Compound; Space group; Case; Functional; Remark; Highest zone-center phonon frequency [cm⁻¹]
CuAlTe2; R3m; -; rev-vdW-DF2; without LO-TO splitting; 347
Cd₃S₂Te; P6₃mc; -; GGA-PBEsol; without LO-TO splitting; 287
Ba₃Sb₂O₈; R3̄m; (0001) plane strained biaxially by +1.2%; GGA-PBEsol; without LO-TO splitting; 752
BeZnPbTe3; Cc; -; r²SCAN; without LO-TO splitting; 438
TiP; P-6m2; -; MACE-MPA-0 (machine-learned potential); without LO-TO splitting; 266
GaAl2N3; P3m1; -; r²SCAN; without LO-TO splitting; 798
Zn₂HgMgTe₄; P4̄m2; -; SevenNet-l3i5 (machine-learned potential); without LO-TO splitting; 254
InLa₂Si₂; Immm; -; GGA-PBEsol; without LO-TO splitting; 373
AlScN₂; P4̄m2; at a pressure of 1.5 GPa; GGA-PBEsol; without LO-TO splitting; 661
LaCoAl4Ge2; R-3m; -; r²SCAN; without LO-TO splitting; 341
CaYPd4Mg2; P-6m2; -; MACE-MPA-0 (machine-learned potential); without LO-TO splitting; 245
VO; P4/nmm; -; GGA-PBEsol; without LO-TO splitting; 486